* beta-Si3N4, zinc dopant on a silicon site (ZnSi), most favourable atomic arrangement for each defect charge: DD-r2SCAN (remark: not checked against measurements) E(1-/2-) - E_VBM 2.09 eV, pressure derivative of the (-1/-2) level position above the valence-band maximum 2 meV/GPa, pressure derivative of the (-1/-2) level depth below the conduction-band minimum 12 meV/GPa
* HfZrO4 (Pc), Ga on Hf's site, net spin 0 μB at charge -1 and 1 μB at charge -2: DD-r2SCAN (remark: one charge is never the lowest (negative U); the host itself traps this carrier about as well) E(1-/2-) - E_VBM 5.90 eV, E_CBM - E(1-/2-) 0.43 eV
* B4C (Cm), phosphorus at an interstitial site (P_i): r2SCAN with HSE06 band edges (remark: a lower state may be missing; the host's gap may be too narrow) E(0/1-) - E_VBM 2.08 eV, E_CBM - E(0/1-) 1.72 eV
* orthorhombic Sb2Se3, phosphorus dopant on an antimony site (PSb), 4c Wyckoff site, 6 Se neighbors, mean distance 2.95 Å: DD-RSH-CAM (remark: a charge may not be stable) E(2+/0) - E_VBM 0.26 eV, E_CBM - E(2+/0) 1.14 eV, E(0/2-) - E_VBM 1.27 eV, E_CBM - E(0/2-) 0.13 eV
* monoclinic HfO2 (P21/c), Er on Hf's site: HSE06 (remark: the host's gap may be too narrow; not checked against measurements; 4f levels left out) E(1+/1-) - E_VBM 0.80 eV, E_CBM - E(1+/1-) 4.89 eV
* 2H-MoSe2 (P63/mmc), interstitial C: r2SCAN+rVV10 with HSE06 band edges (remark: a lower state may be missing) E(0/1-) - E_VBM 0.78 eV, E_CBM - E(0/1-) 0.62 eV
* corundum (Al2O3), iridium at an interstitial site (Ir_i), μ_tot(q = -1) = 0 μB, μ_tot(q = -2) = 1 μB: DD-r2SCAN (remark: the same atoms are lower as another defect) E(1-/2-) - E_VBM 8.12 eV, E_CBM - E(1-/2-) 2.03 eV
* an adatom of Pt on free-standing monolayer arsenene (buckled honeycomb): HSE06 (remark: depends on the cell's size; such values missed their lab check) E(1-/2-) - E_VBM 2.60 eV, E_CBM - E(1-/2-) -0.33 eV, absolute (-1/-2) transition level (vacuum level = 0) -3.26 eV